GGA-PBEsol gives Sc10Bi3Sb5Te2 [Amm2] a density of states within about 0.4 eV of the Fermi level of 0.325 states/eV per atom and an energy of mixing from Sc5Bi4Te and Sc5Sb4Te in the I4/mmm structure of 2.122 meV/atom.
r2SCAN meta-GGA gives Ti2Mo2C3 [R-3m] a density of states within about 0.4 eV of the Fermi level of 0.315 states/eV per atom.
GGA-PBEsol predicts that a neutral vacancy on the chromium sublattice (V_{Cr}) in Ti-Cr-Rh compound Ti2CrRh [P4/mmm] (32-atom cell) has a density of states within about 0.4 eV of the Fermi level of 0.910 states/eV per atom.
r2SCAN meta-GGA gives a neutral nickel-on-magnesium antisite defect (Ni_{Mg}) in Mg-Ru-Ni-Ga compound MgRuNiGa [F-43m] (32-atom cell) a density of states within about 0.4 eV of the Fermi level of 0.456 states/eV per atom.
r2SCAN meta-GGA predicts that the Ta-Nb-Ni-Pt compound TaNbNi2Pt2 [Pmm2] has a density of states within about 0.4 eV of the Fermi level of 0.629 states/eV per atom.
DFT-LDA gives an indium-for-zirconium substitution (In_{Zr}) in zirconium cobalt germanide Zr4Co7Ge6 [Im-3m] (1 in 8) a density of states within about 0.4 eV of the Fermi level of 0.562 states/eV per atom.
r²SCAN-L predicts that V3P [Pm-3n] (remark: doubtful: the average over energy may be far from the value at the Fermi level itself, and can even change the other way) has a density of states within about 0.4 eV of the Fermi level of 0.790 states/eV per atom.
MS0 gives the hafnium zirconium platinum telluride HfZrPtTe6 [P3m1] a density of states within about 0.4 eV of the Fermi level of 0.263 states/eV per atom.
rMS-RPBEl predicts that C15 LaIr2 has a density of states within about 0.4 eV of the Fermi level of 0.747 states/eV per atom.
r2SCAN meta-GGA predicts that the titanium aluminum germanide Ti4Al7Ge [P-1] (close pair) has a density of states within about 0.4 eV of the Fermi level of 0.475 states/eV per atom and an interaction energy of the pair (negative for attraction) of 0.215 eV.
HSE06 hybrid DFT gives a neutral antimony-on-nickel antisite defect (Sb_{Ni}) in nickel gold antimonide Ni3AuSb8 [R-3] (48-atom cell) a density of states within about 0.4 eV of the Fermi level of 0.328 states/eV per atom.
HISS gives a neutral Zr vacancy (14-fold site) in Zr3InC [C2/m] (30-atom cell) a density of states within about 0.4 eV of the Fermi level of 0.403 states/eV per atom.
HISS gives a neutral platinum-on-zirconium antisite defect (Pt_{Zr}) in Zr-Pt-Pd-Ga compound Zr2PtPdGa2 [P-6m2] (36-atom cell) a density of states within about 0.4 eV of the Fermi level of 0.434 states/eV per atom.
HSE06 hybrid DFT predicts that the Ti-Ag-Cu compound TiAgCu4 [F-43m] has a density of states within about 0.4 eV of the Fermi level of 0.424 states/eV per atom.
r²SCAN-L predicts that the La-Rh-Ga compound LaRhGa [P63/mmc] has a density of states within about 0.4 eV of the Fermi level of 0.763 states/eV per atom.
vdW-DF2 gives a neutral Ga vacancy in Hf4GaN2 [P21/m] (28-atom cell) a density of states within about 0.4 eV of the Fermi level of 0.361 states/eV per atom.
GGA-PBEsol predicts that a tellurium-for-sulfur substitution (Te_{S}) (next to 2 Sn and 1 Zr) in ZrSn3S4Se4 [C2/m] (1 in 8) has a density of states within about 0.4 eV of the Fermi level of 0.212 states/eV per atom.
GGA-PBEsol gives an arsenic-for-palladium substitution (As_{Pd}) in Ta-Pd compound TaPd2 [Immm] (1 in 18) a density of states within about 0.4 eV of the Fermi level of 0.535 states/eV per atom.
HISS gives a neutral vacancy on the zirconium sublattice (V_{Zr}) (site 3 of 3) in Zr3TiSeTe7 [P3m1] (36-atom cell) a density of states within about 0.4 eV of the Fermi level of 0.196 states/eV per atom.
rVV10 gives HfPt4S4Se6 [C2/m] a density of states within about 0.4 eV of the Fermi level of 0.164 states/eV per atom.
HSE06 hybrid DFT predicts that a neutral Bi vacancy (next to 8 Bi and 4 La) in CaLaBi6 [P4/mmm] (32-atom cell) has a density of states within about 0.4 eV of the Fermi level of 0.500 states/eV per atom.
r2SCAN meta-GGA predicts that a calcium-for-strontium substitution (Ca_{Sr}) in Sr-Mg compound SrMg5 [P6/mmm] (1 in 12) has a density of states within about 0.4 eV of the Fermi level of 0.544 states/eV per atom.
HSE06 hybrid DFT gives a zirconium-for-titanium substitution (Zr_{Ti}) in Hf-Ti-Ir-Zn compound HfTiIr4Zn2 [P4/mmm] (1 in 4) (remark: doubtful) a density of states within about 0.4 eV of the Fermi level of 0.096 states/eV per atom.
DFT-LDA gives a gallium-for-tin substitution (Ga_{Sn}) (site 5 of 7) in Ni-Sn-Bi compound Ni6Sn7Bi [Pm] (1 in 14) a density of states within about 0.4 eV of the Fermi level of 0.475 states/eV per atom.
r²SCAN+SOC predicts that a neutral C interstitial in ScHfZr2N4 [P2/m] (32-atom cell) has a density of states within about 0.4 eV of the Fermi level of 0.248 states/eV per atom.
HSE06 hybrid DFT gives the Sr-Zn-In-Al compound Sr2Zn4InAl3 [P-4m2] a density of states within about 0.4 eV of the Fermi level of 0.324 states/eV per atom.
GGA-PBEsol gives TiPtAuCu [I-4m2] a density of states within about 0.4 eV of the Fermi level of 0.781 states/eV per atom.
GGA-PBEsol gives the V-Mo-Mn compound V2MoMn [Fm-3m] a density of states within about 0.4 eV of the Fermi level of 0.626 states/eV per atom.
optB88-vdW predicts that Ag substituting for Ir (site 1 of 3) in Ir5Al [Cmmm] (1 in 30) has a density of states within about 0.4 eV of the Fermi level of 0.889 states/eV per atom.
r2SCAN meta-GGA gives ScPdSn [P-62c] (remark: doubtful) a density of states within about 0.4 eV of the Fermi level of 0.389 states/eV per atom.
r2SCAN meta-GGA predicts that a silver-for-indium substitution (Ag_{In}) in Rh-Pt-In compound Rh2PtIn [I4/mmm] (1 in 8) has a density of states within about 0.4 eV of the Fermi level of 1.076 states/eV per atom.
SOGGA gives a hafnium-for-zirconium substitution (Hf_{Zr}) in Zr-Pd-Ni-Sn compound ZrPdNiSn [F-43m] (1 in 8) a density of states within about 0.4 eV of the Fermi level of 0.519 states/eV per atom.